formula, symmetry, method, m_e* [mₑ]
Ta2W2O11, "R-3m, rhombohedral", r2SCAN+rVV10, 0.86
NpHfSe4, "Imma, orthorhombic", r2SCAN+rVV10, 6.80
γ-aluminum oxyhydroxide, "Cmc21, orthorhombic", r2SCAN+rVV10, 0.46
Cs3Cu2I5, Pnma, r2SCAN+rVV10, 0.34